We ran PBEsol on TaCrN2 (space group P4/mmm, No. 123) (biaxial ε∥ = +3%, (001) plane) and found that its strain along the (001) plane normal is -1.032 %.

We ran r2SCAN on CoNi4Si10 (space group I4/m) (+1% biaxial strain in the (001) plane) and found that its strain along the (001) plane normal is -1.164 %.

When PNbS4 (space group I-4, No. 82) (biaxial ε∥ = +2%, (001) plane) is calculated with PBEsol, the strain along the (001) plane normal is -2.098 %.

We ran PBE on Ni2AuSn (space group P4/mmm, No. 123) (biaxial ε∥ = +1.2%, (001) plane) and found that its strain along the (001) plane normal is -1.925 %.

We ran r2SCAN on W2TeO9 (space group P4/mmm, No. 123) (biaxial ε∥ = +1%, (001) plane) and found that its strain along the (001) plane normal is -0.113 %.

When HfZrGe2O8 (space group I-4) (-0.8% biaxial strain in the (001) plane) is calculated with PBE, the strain along the (001) plane normal is 0.681 %.

We ran PBEsol on rutile TiO2 (space group P42/mnm) (+1.2% biaxial strain in the (001) plane) and found that its strain along the (001) plane normal is -0.736 %.

We ran r2SCAN on kesterite-type Cu2ZnGeTe4 (biaxial ε∥ = -0.8%, (001) plane) and found that its strain along the (001) plane normal is 0.896 %.

When tetragonal Mn2Sb (biaxial ε∥ = -1.6%, (001) plane) is calculated with PBE, the strain along the (001) plane normal is 0.975 %.

When KLaTi2O6 (space group P4/mmm, No. 123) (biaxial ε∥ = +2%, (001) plane) is calculated with LDA, the strain along the (001) plane normal is -1.389 %.

When alpha-SnO (space group P4/nmm, No. 129) (biaxial ε∥ = -1.5%, (001) plane) is calculated with PBE+D3(BJ), the strain along the (001) plane normal is 0.866 %.

When LiLaSb2O7 (space group I-4m2, No. 119) (biaxial ε∥ = -3%, (001) plane) is calculated with LDA, the strain along the (001) plane normal is 4.676 %.

When ThGe2 (space group I41/amd, No. 141) (biaxial ε∥ = -1.5%, (001) plane) is calculated with r2SCAN, the strain along the (001) plane normal is 1.860 %.

When layered perovskite Sr2MoO4 (biaxial ε∥ = +1.5%, (001) plane) is calculated with PBEsol, the strain along the (001) plane normal is -1.105 %.

We ran PBEsol on InGaAl2N4 (space group P-42m, No. 111) (biaxial ε∥ = +0.5%, (001) plane) and found that its strain along the (001) plane normal is -0.593 %.

We ran PBE on Ba2TiMoO6 (space group P4/mmm) (-1% biaxial strain in the (001) plane) and found that its strain along the (001) plane normal is 0.811 %.

We ran PBE on β-cristobalite SiO2 (space group I-42d, No. 122) (biaxial ε∥ = +1.5%, (001) plane) and found that its strain along the (001) plane normal is -0.511 %.

We ran PBEsol on MgZn2O3 (space group I-4m2, No. 119) (biaxial ε∥ = -1.2%, (001) plane) and found that its strain along the (001) plane normal is 1.847 %.

When AlPO4 (space group I-4, No. 82) (biaxial ε∥ = -1.5%, (001) plane) is calculated with r2SCAN, the strain along the (001) plane normal is 0.687 %.

When In6GaP5As2 (space group I4mm, No. 107) (biaxial ε∥ = +2.4%, (001) plane) is calculated with r2SCAN, the strain along the (001) plane normal is -3.457 %.

When TaNb3Co8 (space group P-4m2) (-2% biaxial strain in the (001) plane) is calculated with LDA, the strain along the (001) plane normal is 2.055 %.

We ran PBE on CoAsP (space group P21, No. 4) (biaxial ε∥ = -3.6%, (001) plane) (remark: doubtful) and found that its strain along the (001) plane normal is 2.244 %.

We ran PBEsol on chalcopyrite CuInSe2 (space group I-42d) (+1% biaxial strain in the (001) plane) and found that its strain along the (001) plane normal is -1.354 %.

When Ba2HgZnO4 (space group P4/mmm, No. 123) (biaxial ε∥ = -1%, (001) plane) is calculated with PBE, the strain along the (001) plane normal is 0.379 %.